At the r²SCAN level, C on La's site in rhombohedral LaAlO3 [R-3c] shows a shortest C–O bond length, q = +1 of 1.28 Å, a Δr(C) from the lattice site, q = +1 of 1.58 Å, a shortest C–O bond length, q = -1 of 1.38 Å, a Δr(C) from the lattice site, q = -1 of 1.09 Å, a shortest C–O bond length, q = -2 of 1.51 Å and a Δr(C) from the lattice site, q = -2 of 1.13 Å.

According to HSE06, a substitutional C impurity at the Zn site (CZn) in ZnMgO2 [Pmc2_1, No. 26] (ordered phase of the alloy) (remark: this charge state isn't settled) has a shortest C–O bond length, q = +2 of 1.42 Å, a Δr(C) from the lattice site, q = +2 of 0.03 Å, a shortest C–O bond length, q = 0 of 1.28 Å and a Δr(C) from the lattice site, q = 0 of 1.35 Å.

At the HSE06 level, a substitutional C impurity at the O site (CO) in fluorite ceria (remark: this charge state isn't settled) shows a shortest C–O bond length, q = +6 of 1.28 Å, a Δr(C) from the lattice site, q = +6 of 1.35 Å, a shortest C–O bond length, q = +1 of 1.29 Å, a Δr(C) from the lattice site, q = +1 of 0.46 Å, a shortest C–Ce bond length, q = -2 of 2.30 Å and a Δr(C) from the lattice site, q = -2 of 0.00 Å.